* amorphous Si3N4 with 4.3 F and 4.3 NH per nm², etch step (*N)2SiF2 + H2O(g) → (*N)SiF2(OH) + *NH (H2O breaking the Si-N back bond; once the site has reacted with 1 HF), reactant-state bonds at one Si centre: r(Si–F) = 1.58/1.58 Å, r(Si–N) = 1.73/1.74 Å, cell area = 1.16 nm²: HSE06-D3(BJ)//r2SCAN+rVV10 (remark: not checked against measurements; its edge-sharing tetrahedra may be unusually reactive; one patch of a glass that a learned potential made; one site of one small amorphous model; the surface is metastable, as it has a lower form) reaction energy (from the separated reactants to the product) -0.64 eV
* amorphous HfO<sub>2</sub> with 6.7 OH/nm², reaction GaMe3 → GaMe2* + Me* (GaMe3 = trimethylgallium), cell footprint 1.19 nm²: rev-vdW-DF2//r2SCAN+rVV10 (remark: not checked against measurements; one patch of a glass that a learned potential made) reaction energy (from the separated reactants to the adsorbed products) -0.53 eV